Calculated properties

Bi on Ta's site in amorphous Ru50Ta50, mean over sites / PBEsol on r²SCAN geometries (remark: the same calculation in r2SCAN missed its lab check; a learned potential made the glass; only 2 sites gave a value; sites were chosen for an easy hop of the host's atom) / ΔQ relative to Ta self-diffusion (ΔEm − Eb, vacancy mechanism, Eb > 0 for attraction) -1.00 eV
platinum in place of an tantalum atom in amorphous Ta50C25N25, averaged over sites / PBEsol on r²SCAN geometries (remark: not checked against measurements; a learned potential made the glass; some hops end in hardly any well; some hops differ from the host atom's; sites were chosen for an easy hop of the host's atom) / ΔQ relative to Ta self-diffusion (ΔEm − Eb, vacancy mechanism, Eb > 0 for attraction) -0.65 eV
Sb on Ta's site in amorphous Ni50Ta50, mean over sites / r2SCAN meta-GGA (remark: this method missed its lab check; a learned potential made the glass; only 2 sites gave a value; sites were chosen for an easy hop of the host's atom) / ΔQ relative to Ta self-diffusion (ΔEm − Eb, vacancy mechanism, Eb > 0 for attraction) -0.36 eV
bismuth in place of an tantalum atom in amorphous TaC, averaged over sites / PBEsol on r²SCAN geometries (remark: not checked against measurements; a learned potential made the glass; some hops don't start from their lowest state; some hops differ from the host atom's; only 1 site gave a value; sites were chosen for an easy hop of the host's atom) / ΔQ relative to Ta self-diffusion (ΔEm − Eb, vacancy mechanism, Eb > 0 for attraction) -1.92 eV
Bi on Ta's site in amorphous Ta50N32O18, mean over sites / PBEsol on r²SCAN geometries (remark: not checked against measurements; a learned potential made the glass; some hops end in hardly any well; some hops differ from the host atom's; only 2 sites gave a value; sites were chosen for an easy hop of the host's atom) / ΔQ relative to Ta self-diffusion (ΔEm − Eb, vacancy mechanism, Eb > 0 for attraction) -1.16 eV